{"formula": "amorphous InGaZnO4 of low density (5.24 g/cm³)", "case": "O atom (bonded to 1 In, 1 Ga and 1 Zn; 3.49 Å from the defect) at an O vacancy holding one H (charge +1; as H on metal; the missing O was bonded to 1 In and 2 Zn; nearest metals Zn at 1.8 Å, In at 2.2 Å, Zn at 2.9 Å, Ga at 3.1 Å and Ga at 3.2 Å)", "xc": "HSE06 on r2SCAN geometries", "remark": "such values missed their lab check; a learned potential made the glass", "quadrupole coupling C_Q of ¹⁷O [MHz]": 4.96}